First-principles data

## Ba2SrPb2O7 (barium strontium lead oxide) (Cc)
DFT-r2SCAN results
net moment: 0.0 μB/atom